DFT results

Si–N bond rupture upon HF attack on the silicon nitride model compound Si(OH)$_3$-NH$_2$ in aqueous media, 1 M etchant, 3 more waters treated explicitly, associative channel | PBE0-D3(BJ)/SMD//B3LYP-D4 (remark: this method missed its lab check; ωB97M-V's Si-N barriers are far below those from measured etch rates) | Δ‡G at 25 °C (greatest increase from the reactants or any preceding local minimum): 21.2 kJ/mol | lg(k/s⁻¹) per bond from Eyring theory at 25 °C and c(etchant) = 1 mol/L: 9.1
aqueous Si–N cleavage of the SiF$_3$-NHSiH$_3$ cluster model of SiN_x with water as the reactant and HF as the promoter, 1 M etchant, 3 more waters treated explicitly, associative channel | r²SCAN-D4/SMD//B3LYP-D4 (remark: this method missed its lab check; another path, with a much lower barrier, may be taken instead; rough, as its top isn't a saddle; ωB97M-V's Si-N barriers are far below those from measured etch rates) | Δ‡G at 25 °C (greatest increase from the reactants or any preceding local minimum): 26.9 kJ/mol | lg(k/s⁻¹) per bond from Eyring theory at 25 °C and c(etchant) = 1 mol/L: 8.1
Ge-O bond breaking by H2O in the water-solvated GeCl$_3$-OGeH$_3$ cluster model of GeO$_2$, pure water, 3 explicit water molecules added, via the associative pathway | ωB97M-V/C-PCM//B3LYP-D4 (remark: this method missed its lab check; the vibrations don't confirm a saddle) | Δ‡G at 25 °C (greatest increase from the reactants or any preceding local minimum): 38.8 kJ/mol | log10 of the Eyring rate constant per bond (s⁻¹) in pure water at 25 °C: 6.0
Si–N bond scission by HF in water for the SiH(NH$_2$)$_2$–NHSiH$_3$ cluster model of H-rich SiN_x or polysilazane, 1 M etchant, 3 more waters treated explicitly, associative channel | PBE0-D3(BJ)/SMD//B3LYP-D4 (remark: this method missed its lab check; probably overstates the barrier, as another protonated group would leave first; ωB97M-V's Si-N barriers are far below those from measured etch rates) | Δ‡G at 25 °C (greatest increase from the reactants or any preceding local minimum): 61.6 kJ/mol | lg(k/s⁻¹) per bond from Eyring theory at 25 °C and c(etchant) = 1 mol/L: 2.0
the aqueous cleavage of the Si-N bond of Si(NH2)2(OH)-NHSiH3 (a cluster model of silicon nitride) by H3PO4, 3 further explicit waters, etchant at 1 mol/L, associative path | ωB97M-V/SMD//B3LYP-D4 (remark: this method missed its lab check; probably overstates the barrier, as another protonated group would leave first; ωB97M-V's Si-N barriers are far below those from measured etch rates) | activation free energy at 25 °C (largest rise from the reactants or any earlier minimum, on or off the pathway): 55.7 kJ/mol | lg(k/s⁻¹) per bond from Eyring theory at 25 °C and c(etchant) = 1 mol/L: 3.0
the aqueous cleavage of the Si-Si bond of Si(OH)2F-SiH3 (a cluster model of silicon) by water, 3 further explicit waters, in pure water, associative path | LC-ωPBE-D3(BJ)/SMD//B3LYP-D4 (remark: this method missed its lab check) | Δ‡G at 25 °C (greatest increase from the reactants or any preceding local minimum): 99.8 kJ/mol | log10 of the Eyring rate constant per bond (s⁻¹) in pure water at 25 °C: -4.7
aqueous reaction Si(NH$_2$)F$_2$-NH$_2$ + OH⁻ (Si–N scission, SiN_x cluster model), 1 M etchant, 3 more waters treated explicitly, associative channel | LC-ωPBE-D3(BJ)/SMD//B3LYP-D4 (remark: this method missed its lab check; ωB97M-V's Si-N barriers are far below those from measured etch rates) | Δ‡G at 25 °C (greatest increase from the reactants or any preceding local minimum): 48.5 kJ/mol | lg(k/s⁻¹) per bond from Eyring theory at 25 °C and c(etchant) = 1 mol/L: 4.3
the aqueous cleavage of the Si-Si bond of Si(OH)-Si under the dimer of a nine-atom cage cut from Si(100) and capped with H (a cluster model of silicon) by water, 3 further explicit waters, in pure water, an alternative to the lowest path found, associative path | LC-ωPBE-D3(BJ)/SMD//B3LYP-D4 (remark: this method missed its lab check) | Δ‡G at 25 °C (greatest increase from the reactants or any preceding local minimum): 103.9 kJ/mol
HCl attack on an YCl$_2$(H$_2$O)-OY(OH)$_2$(H$_2$O) cluster representing Y$_2$O$_3$ with Y–O bond rupture in aqueous medium, 3 more waters included explicitly, 1 mol dm⁻³ etchant with its components already associated, metal first takes up the new ligand | LC-ωPBE-D3(BJ)/SMD//B3LYP-D4 (remark: this method missed its lab check; the metal has fewer neighbors than in many solids, so may react far more easily than its film; the metal may hold too few waters; ωB97M-V's barriers on metals are below measured ones; forms with a further bridge, which can be much lower, were left out) | Δ‡G at 25 °C (greatest increase from the reactants or any preceding local minimum): 65.5 kJ/mol | lg(k/s⁻¹) per bond from Eyring theory at 25 °C and c(preassociated etchant) = 1 mol/L: 1.3
aqueous cleavage of the Si-H bond of Si(OSiH3)3-H (a cluster model of silicon's native oxide) by water (helped by F⁻), 1 M etchant, 3 more waters treated explicitly, associative channel | LC-ωPBE-D3(BJ)/SMD//B3LYP-D4 (remark: this method missed its lab check) | Δ‡G at 25 °C (greatest increase from the reactants or any preceding local minimum): 98.7 kJ/mol | lg(k/s⁻¹) per bond from Eyring theory at 25 °C and c(etchant) = 1 mol/L: -4.5
oxidation by aqueous peracetic acid (PAA) of the Si-H bond in silicon modeled as a Si(SiH$_3$)(OH)$_2$-H cluster, reactants plus 3 explicit H2O, etchant conc. 1 M, multistep oxidative route | ωB97M-V/C-PCM//B3LYP-D4 (remark: this method missed its lab check) | Δ‡G at 25 °C (greatest increase from the reactants or any preceding local minimum): 108.8 kJ/mol | lg(k/s⁻¹) per bond from Eyring theory at 25 °C and c(etchant) = 1 mol/L: -6.3
the aqueous cleavage of the Si-O bond of Si(OSiH3)2(OH)-OSiH3 (a cluster model of SiO2) by F⁻, 3 further explicit waters, etchant at 1 mol/L, associative path | DLPNO-CCSD(T)/CBS//B3LYP-D4 plus ωB97M-V/SMD solvation (remark: this method missed its lab check) | Δ‡G at 25 °C (greatest increase from the reactants or any preceding local minimum): 82.0 kJ/mol | lg(k/s⁻¹) per bond from Eyring theory at 25 °C and c(etchant) = 1 mol/L: -1.6
reaction GeH(SiH$_3$)$_2$-H + F⁻ (Ge-H cleavage, aqueous, SiGe cluster model), microsolvated by 3 extra waters, 1 mol/L etchant, direct reaction without forming an adduct, not the most favorable path found | r²SCAN-D4/SMD//B3LYP-D4 (remark: this method missed its lab check; ωB97M-V's barriers for Ge and SiGe are far above those from measured etch rates) | Δ‡G at 25 °C (greatest increase from the reactants or any preceding local minimum): 176.1 kJ/mol
hydrolytic cleavage of the Si–N bond of Si(NH$_2$)$_2$-NH in the cyclic silicon nitride cluster Si(NH$_2$)$_2$NH(SiH$_2$NH)$_2$ by aqueous acid (H$_3$O⁺), 1 M etchant, 3 more waters treated explicitly, associative channel, distinct from the lowest-lying path found | ωB97M-V/SMD//B3LYP-D4 (remark: this method missed its lab check; ωB97M-V's Si-N barriers are far below those from measured etch rates) | Δ‡G at 25 °C (greatest increase from the reactants or any preceding local minimum): 37.2 kJ/mol
wet-etch step in which aqueous H$_2$F$_3$⁻ breaks the Si-H bond in silicon native oxide (modeled as the cluster Si(OSiH$_3$)$_3$-H), 1 M etchant, 3 more waters treated explicitly, associative channel | PBE0-D3(BJ)/SMD//B3LYP-D4 (remark: this method missed its lab check; B3LYP-D4 and ωB97M-V disagree, so the saddle may be misplaced) | Δ‡G at 25 °C (greatest increase from the reactants or any preceding local minimum): 88.4 kJ/mol | lg(k/s⁻¹) per bond from Eyring theory at 25 °C and c(etchant) = 1 mol/L: -2.7
aqueous cleavage of the Si-N bond of Si(NH2)2F-NHSiH3 (a cluster model of silicon nitride) by acetic acid, 1 M etchant, 3 more waters treated explicitly, associative channel, distinct from the lowest-lying path found | LC-ωPBE-D3(BJ)/SMD//B3LYP-D4 (remark: this method missed its lab check; ωB97M-V's Si-N barriers are far below those from measured etch rates) | Δ‡G at 25 °C (greatest increase from the reactants or any preceding local minimum): 52.5 kJ/mol
Si-N bond breaking by HF$_2$⁻(aq) in SiCN modeled as a Si(CH$_2$SiH$_3$)(OH)$_2$-NHSiH$_3$ cluster, 1 M etchant, 3 more waters treated explicitly, associative channel | ωB97M-V/SMD//B3LYP-D4 (remark: this method missed its lab check; ωB97M-V's Si-N barriers are far below those from measured etch rates) | Δ‡G at 25 °C (greatest increase from the reactants or any preceding local minimum): 64.2 kJ/mol | lg(k/s⁻¹) per bond from Eyring theory at 25 °C and c(etchant) = 1 mol/L: 1.6 | log10 of the dilute-limit bimolecular TST rate constant per bond in M⁻¹ s⁻¹ at 25 °C: 1.6
Si-N bond breaking in silicon nitride (modeled by the cluster Si(NH$_2$)$_2$(OH)-NHSiH$_3$) by H2O with assistance from 1,2-ethanediamine in aqueous solution, 1 M etchant, 3 more waters treated explicitly, associative channel, distinct from the lowest-lying path found | LC-ωPBE-D3(BJ)/SMD//B3LYP-D4 (remark: this method missed its lab check; ωB97M-V's Si-N barriers are far below those from measured etch rates) | Δ‡G at 25 °C (greatest increase from the reactants or any preceding local minimum): 59.9 kJ/mol
the aqueous cleavage of the Si-N bond of Si(NHSiH3)2(OH)-NHSiH3 (a cluster model of silicon nitride) by H3PO4, 3 further explicit waters, etchant at 1 mol/L, associative path | r²SCAN-D4/SMD//B3LYP-D4 (remark: this method missed its lab check; the vibrations don't confirm a saddle; ωB97M-V's Si-N barriers are far below those from measured etch rates) | Δ‡G at 25 °C (greatest increase from the reactants or any preceding local minimum): 41.1 kJ/mol | lg(k/s⁻¹) per bond from Eyring theory at 25 °C and c(etchant) = 1 mol/L: 5.6
aqueous Si-O bond rupture in the SiF$_3$-OSi(NH$_2$)$_3$ cluster model of Si oxynitride with HF as the etching species, 1 M etchant, 3 more waters treated explicitly, associative channel | ωB97M-V/C-PCM//B3LYP-D4 (remark: this method missed its lab check) | activation free energy at 25 °C (largest rise from the reactants or any earlier minimum, on or off the pathway): 39.1 kJ/mol | lg(k/s⁻¹) per bond from Eyring theory at 25 °C and c(etchant) = 1 mol/L: 5.9
aqueous cleavage of the Si-Sb bond of SiH2(OH)-SbH2 (a cluster model of antimony-doped silicon) by HF2⁻, 1 M etchant, 3 more waters treated explicitly, associative channel | ωB97M-V/SMD//B3LYP-D4 (remark: this method missed its lab check; the vibrations don't confirm a saddle) | Δ‡G at 25 °C (greatest increase from the reactants or any preceding local minimum): 47.9 kJ/mol | lg(k/s⁻¹) per bond from Eyring theory at 25 °C and c(etchant) = 1 mol/L: 4.4 | log10 of the dilute-limit bimolecular TST rate constant per bond in M⁻¹ s⁻¹ at 25 °C: 4.4
the aqueous cleavage of the P-O bond of [PH(O)2-OCH2CH3]⁻ by OH⁻, 3 further explicit waters, etchant at 1 mol/L, associative path | DLPNO-CCSD(T)/CBS//B3LYP-D4 plus ωB97M-V/SMD solvation (remark: this method missed its lab check; continuum solvation is poor at so high a charge) | Δ‡G at 25 °C (greatest increase from the reactants or any preceding local minimum): 125.7 kJ/mol | lg(k/s⁻¹) per bond from Eyring theory at 25 °C and c(etchant) = 1 mol/L: -9.2
Mo-O bond breaking by HF$_2$⁻(aq) in MoO$_3$ modeled as a MoO$_2$(OH)-OMoO$_2$OH cluster, 3 additional explicit water molecules, 1 M etchant, pathway in which the metal first binds the incoming group | LC-ωPBE-D3(BJ)/SMD//B3LYP-D4 (remark: this method missed its lab check; rough, as its top isn't a saddle; the metal has fewer neighbors than in many solids, so may react far more easily than its film; the metal may hold too few waters; ωB97M-V's barriers on metals are below measured ones; forms with a further bridge, which can be much lower, were left out) | Δ‡G at 25 °C (greatest increase from the reactants or any preceding local minimum): 35.3 kJ/mol | lg(k/s⁻¹) per bond from Eyring theory at 25 °C and c(etchant) = 1 mol/L: 6.6
the aqueous cleavage of the Si-N bond of Si(OH)3-NH2 (a cluster model of silicon nitride) by acid hydrolysis with H3O⁺, 2 further explicit waters, etchant at 1 mol/L, an alternative to the lowest path found, associative path | LC-ωPBE-D3(BJ)/SMD//B3LYP-D4 (remark: this method missed its lab check; ωB97M-V's Si-N barriers are far below those from measured etch rates) | Δ‡G at 25 °C (greatest increase from the reactants or any preceding local minimum): 39.8 kJ/mol